Q: What does r2SCAN give for ZnSc8Hf3Ti4N16 (R3m)?
A: The bulk modulus K is 238 GPa.

Q: What does r²SCAN with independent particles and G0W0's gap give for trigonal Mg2BeP2 (P3m1)?
A: The spread in the absorption edge across light polarizations is 0.04 eV, the electronic contribution to the relative permittivity at the independent-particle level is 7.67, the photovoltaic efficiency limit for an absorber thickness of 500 nm is 1.8 % and the abs. coeff. (589 nm) is 0.00 per μm.